Calculated properties

At the transition-state theory on r2SCAN+rVV10 level, the reaction H2S → SH* + H* (dissociative adsorption) on adsorbate-free TiN(100) (1.16 nm² cell) (remark: this method missed its lab check on barriers; its electronic state is in doubt) shows a base-10 logarithm of the rate constant (s⁻¹) at 100 °C, with the adsorbed state as the initial state of 10.9, a base-10 logarithm of the rate constant (s⁻¹) at 200 °C, with the adsorbed state as the initial state of 11.0, a base-10 logarithm of the rate constant (s⁻¹) at 300 °C, with the adsorbed state as the initial state of 11.2 and a base-10 logarithm of the rate constant (s⁻¹) at 400 °C, with the adsorbed state as the initial state of 11.3.